First-principles data

Task: estimate the scalar-relativistic r2SCAN result for an isolated pair of neutral Ga and Xe atoms (lowest electronic state found, spin-unrestricted).
Answer: ⟨S²⟩ at 2.2 Å 0.76, ⟨S²⟩ at 2.4 Å 0.76, ⟨S²⟩ at 2.6 Å 0.76, ⟨S²⟩ at 2.8 Å 0.76, ⟨S²⟩ at 3 Å 0.76 and ⟨S²⟩ at 3.25 Å 0.76

Task: estimate the PBEsol on HSE06 geometries result for a Si dangling bond (backed by two Si and one Ge, a model of the Pb1 centre) (charge 0; spin moment 1 μB; 1.0 Å into the Si0.75Ge0.25 from the interface; nearest its centre are Si at 0.0 Å, Si at 2.3 Å and Si at 2.3 Å) in a stack of SiO2 on Si0.75Ge0.25(001) biaxially strained to the Si lattice constant (remark: atoms' shifts narrowly missed their lab check; one small model of the interface; the alloy is an ordered stand-in).
Answer: defect-induced initial-state Si 2p binding-energy shift averaged over 2 atoms 4.0 Å from the defect center 0.00 eV

Task: estimate the r2SCAN result for substitutional Ga on the Sc site at a superlattice intrinsic stacking fault on the (111) plane in intermetallic Al3Sc in Pm-3m, no. 221 (with a shift of 1/3[-1-12]) (remark: not checked against measurements).
Answer: segregation energy at the site closest to the fault plane (negative = bound) -0.424 eV and Δγ per 1% of sites (dilute random solution estimate) -7.7 mJ/m²

Q: What does HSE06-D3(BJ)//r2SCAN+rVV10 give for the reaction O-H* + O-HfCl3* → (O)2HfCl2* + HCl (later ligand exchange; following O-H* + HfCl4 → O-HfCl3* + HCl; the grafted Hf is bonded to two O and one OH of the surface) on hydroxylated m-ZrO2(001), OH_br density = 7.5 nm⁻² (br = bridging) (1.07 nm² cell) (remark: r2SCAN+rVV10 missed its lab check on barriers; a lower path may exist; the saddle may be that of another motion)?
A: The E_act is 1.99 eV, the ΔE‡_rev (adsorbed products) is 0.13 eV and the overall activation energy, largest rise from any state to a later one, with desorption included is 2.34 eV.

Task: estimate the LDA on PBEsol geometries result for amorphous Ru54Ta36N10 (melt-quenched) (remark: a learned potential made the glass).
Answer: density of states at the Fermi energy N(E_F) 0.73 states/(eV atom)

Q: What does DLPNO-CCSD(T)/CBS//B3LYP-D4 plus ωB97M-V/SMD solvation with no outer waters give for the aqueous equilibrium [Ta(O2)(OH)4(H2O)]⁻ + H2O2 ⇌ [Ta(O2)2(OH)2(H2O)]⁻ + 2 H2O (ligand, in any protonation state: peroxide) (remark: not checked against measurements, and ωB97M-V/SMD's mean absolute error on binding constants is 8.1 log units)?
A: The log10(K_eq) at T = 25 °C is 8.6.

Q: What does ωB97M-V//ωB97X-D3(BJ) give for the gas-phase dissociation SiCl2(NH2)⁺ → SiCl2 + NH2⁺ (remark: not checked against measurements)?
A: The 0 K dissociation energy is 6.84 eV.

Task: estimate the ωB97M-V//ωB97X-D3(BJ) result for gas-phase bond cleavage in TiF2Cl⁻ yielding TiF2 + Cl⁻ (remark: not checked against measurements; a ground state's spin is unsure).
Answer: 0 K dissociation energy 2.62 eV

Q: What does HSE06-D3(BJ) on r2SCAN+rVV10 geometries give for an R-type H-MoTe2 homobilayer with AbA BcB registry (under a vertical pressure of 1 GPa, sites lettered from the bottom, anions in capitals) (remark: not checked against measurements)?
A: The electrostatic potential difference (vacuum above minus vacuum below) is -67.9 mV.

Task: estimate the r2SCAN-D4//ωB97X-D3(BJ) result for the gas-phase dissociation Ru(EtCp)Me → Ru(EtCp) + CH3 (remark: not checked against measurements).
Answer: bond dissociation energy (BDE) at 0 K 2.94 eV

Q: What does r2SCAN give for a Ga atom (bonded to 4 O; 3.80 Å from the defect) at an O vacancy holding two H (charge 0; as two H on metals; the missing O was bonded to 3 In and 1 Ga; nearest metals Ga at 1.9 Å, In at 2.2 Å, In at 2.3 Å, In at 2.5 Å and In at 3.4 Å) in amorphous oxide of In and Ga in the atomic ratio 2:1 (remark: not checked against measurements; a learned potential made the glass; with the core hole its sign may differ)?
A: The Ga 1s binding energy shift in the initial-state approximation, relative to the Ga mean in the pristine film is 0.33 eV and the Ga 1s binding energy shift in the initial-state approximation, relative to the same atom without the defect is 0.01 eV.

Task: estimate the ωB97X-D3(BJ) result for the MoF5 + CH3F abstraction channel of the gas-phase MoF6 + CH3 reaction.
Answer: activation entropy ΔS‡ at 298 K and 1 bar for the doublet pathway from isolated reactants -105.9 J/(mol K) and ΔE_ZPE (doublet TS minus separated reactants) 7.2 kJ mol⁻¹

Q: What does r2SCAN-D4//ωB97X-D3(BJ) give for the gas-phase dissociation P(OMe) → P + OCH3 (remark: not checked against measurements)?
A: The bond dissociation energy (BDE) at 0 K is 3.19 eV.

Task: estimate the HSE06 ΔSCF on r2SCAN geometries result for an In atom (with a share of the trapped electrons; neighbours O at 2.16, 2.18, 2.18 and 2.59 Å; nearest metal Zn at 3.03 Å; 2.01 Å from the defect) at an O vacancy (charge 0; the missing O was bonded to 2 In and 1 Zn; nearest metals In at 2.0 Å, Zn at 2.1 Å, In at 2.6 Å, In at 2.7 Å and Ga at 3.4 Å) in amorphous mixed oxide of indium, gallium and zinc in the atomic proportions 3:1:1 (remark: not checked against measurements; a learned potential made the glass; it may ionize in a larger cell).
Answer: ΔBE(In 3d) relative to the In mean in the defect-free film -0.90 eV

Task: estimate the r2SCAN+rVV10 result for one Ag atom on free-standing monolayer h-BN with a single B vacancy, at 2% biaxial tension (at the transition state for passing through).
Answer: energy penalty for distorting the sheet 1.11 eV

Q: What does ωB97M-V//ωB97X-D3(BJ) give for the gas-phase dissociative electron attachment e⁻ + HfBr(NMe2)3 → Hf(NMe2)3 + Br⁻ (remark: not checked against measurements)?
A: The reaction threshold energy from thermochemistry at 0 K is 1.78 eV.

Q: What does r2SCAN give for a Ga atom (bonded to 4 O; 4.00 Å from the defect) at interstitial H (charge +1; as a hydroxyl; nearest metals Ga at 2.3 Å, Zn at 2.5 Å, In at 2.5 Å, Ga at 2.6 Å and Zn at 2.9 Å) in amorphous In-Ga-Zn oxide (In:Ga:Zn = 2:1:2) (remark: not checked against measurements; a learned potential made the glass; without the cell's charged background, about 0.2 eV higher per unit of positive charge; with the core hole its sign may differ)?
A: The Ga 1s binding energy shift in the initial-state approximation, relative to the Ga mean in the pristine film is -0.20 eV and the Ga 1s binding energy shift in the initial-state approximation, relative to the same atom without the defect is 0.12 eV.

Task: estimate the r2SCAN-D4//ωB97X-D3(BJ) result for the WH⁺ + F + 2e⁻ channel in electron ionization of gaseous WHF (remark: not checked against measurements).
Answer: reaction threshold energy from thermochemistry at 0 K 13.88 eV

Task: estimate the HSE06 result for a Si atom (bonded to 4 O at 1.61 to 1.63 Å; 1.9 Å into the amorphous SiO2 from the Si0.5Ge0.5/SiO2 interface at the channel's upper face) in a stack of HfO2/SiO2 on Si0.5Ge0.5(001) pseudomorphically strained to Si (remark: one small model of the interface; the alloy is an ordered stand-in).
Answer: silicon partial atomic charge (IAO scheme, ground state) 1.83 e

Q: What does r2SCAN+rVV10 give for SiMe3Cl adsorbed on bare TiN(111), ending in Ti (coverage 1.08 per nm², reacted: split into SiC2H4 (on Ti), 3 × H (on Ti), CH2 (on Ti) and Cl (on Ti), 1 Si-C, 1 Si-Cl and 3 C-H bonds opened) (remark: this method missed its lab check; the slab's magnetism is unchecked; the slab's magnetism is probably much exaggerated; other products may be lower)?
A: The reactive adsorption energy from the gas (negative if exothermic) is -8.59 eV.

Q: What does r2SCAN give for cobalt silicide (CoSi2) in Fm-3m, no. 225 (fluorite-type structure, in tension along [100], other stresses relaxed) (remark: run without spin, though a magnetic state lies lower at the highest stress)?
A: The [010] lateral strain at a longitudinal tensile strain of 1% is -0.4 %, the [010] lateral strain at a longitudinal tensile strain of 2.5% is -0.9 %, the [010] lateral strain at a longitudinal tensile strain of 5% is -1.8 %, the [010] lateral strain at a longitudinal tensile strain of 7.5% is -2.7 %, the [010] lateral strain at a longitudinal tensile strain of 10% is -3.4 % and the [010] lateral strain at a longitudinal tensile strain of 12.5% is -4.2 %.

Task: estimate the PBEsol result for the band of the bend of OH bonded to two Al (mixed with the bend of OH bonded to two Al and Hf; the lower in wavenumber of 2 such; one mode per cell) at the reacting site after the step O-H* + HfCl4 → O-HfCl3* + HCl on hydroxylated α-Al2O3(0001), with 15.3 bridging OH per nm² (1.4 nm² cell) (remark: not checked against measurements; the product may have lower forms).
Answer: IR intensity per cell with the field normal to the surface 11 km/mol

Q: What does transition-state theory on ωB97M(2)//PBE0-D3(BJ) give for the gas-phase reaction Mg(NEtMe)2 → MgH(NEtMe) + MeN=CHMe (remark: not checked against measurements)?
A: The log10 k∞ (s⁻¹) at 200 °C is -0.4, the log10 k∞ (s⁻¹) at 300 °C is 2.1 and the log10 k∞ (s⁻¹) at 400 °C is 3.8.

Task: estimate the HSE06 on r2SCAN geometries result for the intrinsic stacking fault (ISF) on (111) in C in Fd-3m, no. 227 (with 10×10²⁰ free electrons per cm³) (remark: not checked against measurements).
Answer: fault energy per unit area 359 mJ/m²

Task: estimate the scalar-relativistic LDA result for an isolated pair of neutral He and Mg atoms (lowest electronic state found, head-on collision, by centre-of-mass energy) (remark: not checked against measurements).
Answer: classical turning point at 1 eV 1.750 angstrom, classical turning point at 3 eV 1.339 angstrom, classical turning point at 10 eV 1.014 angstrom, classical turning point at 30 eV 0.762 angstrom, classical turning point at 100 eV 0.4926 angstrom and classical turning point at 300 eV 0.2861 angstrom

Q: What does B2GP-PLYP-D3(BJ)//ωB97X-D3(BJ) give for the gas-phase dissociative electron attachment e⁻ + NiH(acac) → NiH + acac⁻ (acac: acetylacetonato) (remark: not checked against measurements; spin-contaminated)?
A: The reaction threshold energy from thermochemistry at 0 K is 1.22 eV.

Task: estimate the r2SCAN result for wurtzite AlN containing 16.7 at.% boron relative to total cations ((0001) film at -2% biaxial strain, one quasi-random Al40B8N48 cell) (remark: not checked against measurements).
Answer: ε_⊥(0) relative to c at fixed strain 8.09 and ε_∥(0) for E ∥ c at fixed strain 12.15

Q: What does r2SCAN+rVV10 give for the band of the bend of H bonded to two Si (mixed with the bend of SiH bonded to two Si; the higher in wavenumber of 2 such; one mode per cell) at the reacting site after the step Cl* + H* → HCl(g) (with both atoms from the first of two neighbouring top atoms that aren't dimerised (SiH-Cl and SiH-H); each site atom also has an outer H) on Si(001)-2×1 with all other surface sites capped by H (2.4 nm² cell) (remark: not checked against measurements; this method's intensities are noisy on Si and Ge, and weak ones by twofold or more; the product may have lower forms)?
A: The IR intensity per cell with the field normal to the surface is 1.3 km/mol.

Task: estimate the optB88-vdW//rev-vdW-DF2 result for CH3CH2CH3 on Cu(111) (remark: the same calculation in rev-vdW-DF2 missed its lab check).
Answer: chemisorption or physisorption energy (negative if bound) -0.39 eV and formation energy (reference species: CH4(g), H2(g)) 0.95 eV

Task: estimate the HSE06 result for Ru on Cd's site in wurtzite CdSe in P63mc (remark: a charge may not be stable).
Answer: emission linewidth at 300 K for electron capture by the +2 charge state 0.33 eV

Q: What does transition-state theory on r2SCAN-D4//PBE0-D3(BJ) give for the gas-phase reaction Hf(NHEt)(NMe2)3 → HfH(NMe2)3 + HN=CHMe (remark: not checked against measurements; the saddle lies below the separated products)?
A: The log10 k∞ (s⁻¹) at 200 °C is -5.2, the log10 k∞ (s⁻¹) at 300 °C is -2.0 and the log10 k∞ (s⁻¹) at 400 °C is 0.2.

Task: estimate the r2SCAN with half a core hole result for an O atom (neighbours Ga at 1.85 Å (which has 4 O), Ga at 1.85 Å (5 O), Ga at 2.08 Å (6 O)) in amorphous Ga2O3 (defect-free, quenched sample 1, 1 eV broadening, energy scale calibrated to ZnO's measured peak) (remark: such values missed their lab check; a learned potential made the glass).
Answer: oxygen K-edge XAS onset (0.25 Mb cross-section threshold) 532.80 eV, O K-edge XAS centroid (528–548 eV) 539.17 eV, O K-edge XAS peak position (1st of 2 peaks) 535.1 eV and O K-edge NEXAFS peak energy (2nd peak out of 2) 541.1 eV